According to transition-state theory on ωB97M-V//r²SCAN+rVV10, the ligand transfer F* + AlCl(CH3)2 → Cl* + AlF(CH3)2, which hands Cl to a top Al atom (originally bonded to 3 O and 3 F; already with 1 Cl in place of as many F) on fluorinated α-Al2O3(0001) with 15.3 F/nm² (periodic surface cell, 1.37 nm² in area) (remark: r2SCAN+rVV10 missed its lab check on barriers; a lower path may exist; a surface atom is also pulled from its site; the products lie above the transition state) has a log10 of the rate per empty site in s⁻¹ for gas-phase reactant at 1 Torr crossing the barrier at 150 °C of -11.9, a log10 of the rate per empty site in s⁻¹ for gas-phase reactant at 1 Torr crossing the barrier at 250 °C of -9.7, a log10 of the rate per empty site in s⁻¹ for gas-phase reactant at 1 Torr crossing the barrier at 350 °C of -8.1, a log10 of the rate constant (s⁻¹) from the adsorbed state at 150 °C of -4.3, a log10 of the rate constant (s⁻¹) from the adsorbed state at 250 °C of -1.2 and a log10 of the rate constant (s⁻¹) from the adsorbed state at 350 °C of 0.8.
According to BEEF-vdW on rev-vdW-DF2 geometries, an ordered monolayer of the thiol C11H24S (R-SH → RS* + ½ H2, R = undecyl) on bare Cu(111) (5.21 molecules per nm², 2 per cell) (remark: not checked against measurements) has a work function of the unfunctionalized surface of 4.99 eV.